Calculated properties

Crystal & Symmetry & Method & Maximum phonon frequency ω$_{max}$ at Γ (with NAC) [cm^-1] & Static birefringence Δn(0) \\
\hline
Mg2Nb2VO8 & C2/c & r²SCAN+U, with HSE06's ε∞ & 840 & 0.848 \\